Simulation summary

rocksalt magnesium monosulfide by HSEsol -> optical permittivity ε_opt 5.01 [experiment: electronic permittivity = 5.1 (rock salt)]